Computed values

formula & space group & system & method & result \\
\hline
cesium magnesium titanium bromide (Cs$_3$MgTiBr$_9$) & P6$_3$22, no. 182 & - & r²SCAN & calculated Kane parameter E$_p$ for the transition across the lowest direct bandgap 0.00 eV \\
double perovskite Ca2FeOsO6 & P21/c & - & r2SCAN+U & calculated Kane parameter E$_p$ for the transition across the lowest direct bandgap 0.00 eV; calculated blueshift of the optical absorption onset from the electronic band gap 0.53 eV; refractive-index anisotropy at 589 nm 0.185; real refractive index (589 nm) 2.55 \\
lanthanum indium tungsten oxide (LaInW$_2$O$_8$) & I$\bar{4}$, no. 82 & - & r²SCAN & calculated Kane parameter E$_p$ for the transition across the lowest direct bandgap 0.10 eV \\
Be$_4$Si$_{11}$H$_{21}$ & P$\bar{1}$, no. 2 & - & r²SCAN & calculated Kane parameter E$_p$ for the transition across the lowest direct bandgap 0.00 eV \\
potassium selenide (K$_2$Se$_3$) & Aea2, no. 41 & - & r2SCAN+rVV10 & calculated Kane parameter E$_p$ for the transition across the lowest direct bandgap 0.37 eV \\
lithium titanium molybdenum oxide (LiTiMoO$_4$) & P4$_1$22, no. 91 & - & r2SCAN+U & calculated Kane parameter E$_p$ for the transition across the lowest direct bandgap 0.02 eV; calculated blueshift of the optical absorption onset from the electronic band gap 0.02 eV; refractive-index anisotropy at 589 nm 0.010; real refractive index (589 nm) 2.52 \\
Ta$_2$YO$_5$N & Pc, no. 7 & gap: HSE06, wavelength: 589, thickness: 500 & r²SCAN & calculated Kane parameter E$_p$ for the transition across the lowest direct bandgap 0.06 eV \\
lanthanum tungsten oxide (La$_2$W$_3$O$_{12}$) & P$\bar{4}$2$_1$m, no. 113 & gap: HSE06, wavelength: 589, thickness: 500 & r²SCAN & calculated Kane parameter E$_p$ for the transition across the lowest direct bandgap 0.02 eV \\
chromium vanadium oxide (CrVO$_4$) & Pnc2, no. 30 & - & r2SCAN+U & calculated Kane parameter E$_p$ for the transition across the lowest direct bandgap 0.10 eV; calculated blueshift of the optical absorption onset from the electronic band gap 0.28 eV; refractive-index anisotropy at 589 nm 0.579; real refractive index (589 nm) 3.13 \\
scandium tin oxide (Sc$_2$SnO$_4$) & Pnma, no. 62 & - & r²SCAN & calculated Kane parameter E$_p$ for the transition across the lowest direct bandgap 2.25 eV \\
ThMo6Se8 & R-3 & gap: HSE06, wavelength: 1550, thickness: 500 & r2SCAN+rVV10 & calculated Kane parameter E$_p$ for the transition across the lowest direct bandgap 0.30 eV \\
BaIn2O4 & P21/c & - & r2SCAN+rVV10 & calculated Kane parameter E$_p$ for the transition across the lowest direct bandgap 0.08 eV \\
InGaSe2 & R3m & - & r2SCAN+rVV10 & calculated Kane parameter E$_p$ for the transition across the lowest direct bandgap 2.55 eV \\
sodium chromium rhodium oxide (NaCr$_2$RhO$_8$) & C2/m, no. 12 & - & r2SCAN+U & calculated Kane parameter E$_p$ for the transition across the lowest direct bandgap 0.41 eV; calculated blueshift of the optical absorption onset from the electronic band gap 0.27 eV; refractive-index anisotropy at 589 nm 0.856; real refractive index (589 nm) 2.62 \\
magnesium niobium oxide (MgNb$_2$O$_4$) & Pmma, no. 51 & - & r2SCAN+rVV10 & calculated Kane parameter E$_p$ for the transition across the lowest direct bandgap 1.30 eV \\
gallium oxide (GaO) & P6$_3$/mmc, no. 194 & - & r²SCAN & calculated Kane parameter E$_p$ for the transition across the lowest direct bandgap 2.50 eV \\